First-principles data

compound & space group & method & formation enthalpy [eV per atom] \\
\hline
Hf2SbS5I & C2/m & r²SCAN+rVV10 & -1.29 \\